First-principles data

compound	symmetry	system	method	remark	result
the reaction Rh(CH2CHCH2)(CO)2* → Rh(CO)2* + CH2CHCH2* on Al/Rh-terminated RhAl(110) precovered with 2.0 CH3CH(CH2)CH3 per nm²	-	1.01 nm² cell	harmonic transition-state theory on r2SCAN+rVV10//rev-vdW-DF2	the same calculation in rev-vdW-DF2 missed its lab check on clean surfaces' barriers; the layer rearranges into a higher form than its reference, and a lower one may exist; may be too fast, as any rise to the separated fragments isn't counted	lg(k_fwd/s⁻¹) at 200 °C 6.4; lg(k_fwd/s⁻¹) at 300 °C 7.6; lg(k_fwd/s⁻¹) at 400 °C 8.5; log10 of the reactive sticking coefficient at 300 °C, neglecting site blocking by the layer 0.0
amorphous Ga2O3 (a-Ga2O3)	-	O atom (bonded to 3 Ga; 3.90 Å from the defect) at interstitial H (charge -1; as H on metal; nearest metals Ga at 1.6 Å, Ga at 2.5 Å, Ga at 3.0 Å, Ga at 3.2 Å and Ga at 3.3 Å)	DFT (r2SCAN)	not checked against measurements; a learned potential made the glass; usually not the lowest form at this charge; includes a lasting rearrangement of the glass; without the cell's charged background, about 0.2 eV higher per unit of positive charge; with the core hole its sign may differ	initial-state ΔBE(O 1s) vs. the O mean in the defect-free film 0.46 eV; initial-state O 1s core-level binding energy shift relative to the same atom in the defect-free structure 0.07 eV
HF-driven Si-O bond-breaking step of Si(CH3)2-O within the low-k organosilicate model ring Si(CH3)2O(SiH2O), in water	-	microsolvated by 3 extra waters, 1 mol/L etchant, associative route	ωB97M-V/C-PCM//B3LYP-D4	this method missed its lab check	Gibbs energy change ΔG for forming the prereaction complex from the separated reactants at 25 °C 26.2 kJ/mol; ΔG_PC relative to isolated reactants (T = 25 °C) -93.2 kJ/mol
H at an interstitial site in amorphous In-Ge oxide (In:Ge = 5:1 at. ratio)	-	in charge state -1, bonded as H–O(In)3 with O–In distances 2.20, 2.35, 2.40 Å, next O 1.83 Å from H	DFT (r2SCAN)	a learned potential made the glass; this method's wavenumbers just missed their lab check	harmonic vibrational frequency of the O-H stretch 3438 cm⁻¹; O-H bond length 0.977 angstrom; net Bader charge of H 0.59 e
palladium monosilicide (PdSi)	Pnma, No. 62	free-standing 1.68 nm thick (100) film, slab of 24 atomic layers cleaved to leave Si 0.97 Å above the underlying Pd plane on each face	DFT (r2SCAN)	this method missed its lab check on elements' work functions	WF 5.01 eV
a-InGaO (In:Ga = 1:1)	-	O atom (bonded to 2 In and 1 Ga at 1.87 to 2.12 Å), pristine, quenched model 5	r2SCAN with semicore states	such values missed their lab check; a learned potential made the glass	¹⁷O quadrupole coupling C_Q (eQV_zz/h) 6.09 MHz
C2H6 on the 2×1 Ge(100) surface, each dimer half OH- and half H-terminated, with the OH ends all on one side of the row	-	adsorbed without dissociation, 0.78/nm²	RPBE-D3//r2SCAN+rVV10	not checked against measurements	adsorbate binding energy E_b (more negative = stronger binding) -0.20 eV
the aqueous cleavage of the Si-O bond of Si(OH)3-OSiH3 (a cluster model of SiO2) by H3PO4	-	1 further explicit water, etchant at 1 mol/L, associative path	PBE0-D3(BJ)/SMD//B3LYP-D4	this method missed its lab check	Gibbs free energy of activation ΔG‡ at 25 °C for the greatest climb from the reactants or any previously reached minimum 71.1 kJ/mol; log10 of the per-bond transition state theory rate in s⁻¹ at 25 °C in 1 M etchant 0.3
aminated m-HfO2(001) with 3.8 NH2 and 3.8 OH per nm², all in bridging positions	-	recoil ejection of Hf(NH2) from the surface, E_kick = 14.65 eV away from the surface along its normal, on Hf(NH2) as a whole incl. bridging ligands, single run, 5 Hf-O and 1 N-Hf anchoring bonds, Hf 2.15 Å below the topmost atom, 1.06 nm² cell, 0 K, fragment tracked as kicked atoms with attached ligands, dissociated ones removed	r2SCAN molecular dynamics	may be off, as the trajectory didn't conserve energy well	kinetic energy of the departing fragment along the surface normal at t = 176.8 fs 1.02 eV; kinetic energy of the departing fragment along the surface normal at t = 222.08 fs 1.21 eV; kinetic energy of the departing fragment along the surface normal at t = 273.07 fs 0.71 eV; kinetic energy of the departing fragment along the surface normal at t = 337.57 fs 0.47 eV; kinetic energy of the departing fragment along the surface normal at t = 406.41 fs 0.61 eV
substitutional Ti_Si near the interface of Si4O5N2 with an Si(001) substrate	-	located in Si, interface 1 at a distance of 3.1 Å	HISS	one site in one model; shallow levels aren't counted	charge state of lowest formation energy with E_F at the silicon valence band edge 0.00 e; q(E_F = E_C), Si -1 e
Si2N2O	Cmc21	Cr on Si's site, charge +1, spin 1/2, about C1 symmetry, nucleus: Si with 1 O at 1.61 Å and 3 N at 1.71 to 1.76 Å, 3.07 Å from the atom with the most spin	hybrid DFT (HSE06)	the isotropic part lacks core polarization	eigenvalue of A(²⁹Si) closest to zero -10.7 MHz; ²⁹Si A-tensor principal component of second-largest magnitude -11.2 MHz; largest-magnitude principal component of A(²⁹Si) -13.8 MHz
a-InZnO (In:Zn = 1:3)	-	O atom (bonded to 3 Zn; 3.50 Å from the defect) at an O vacancy with one H 3.7 Å away (charge -1; as H on metal; the missing O was bonded to 4 Zn; the metals nearest to the vacant site are Zn at 1.3 Å, Zn at 1.7 Å, Zn at 1.7 Å, Zn at 2.8 Å and In at 3.3 Å)	LAK on r2SCAN geometries	such values missed their lab check; a learned potential made the glass; it may ionize in a larger cell; metals trap two of the electrons, and in HSE06 such forms are almost never as stable as charge +1; includes a lasting rearrangement of the glass	¹⁷O quadrupole coupling C_Q (eQV_zz/h) 4.05 MHz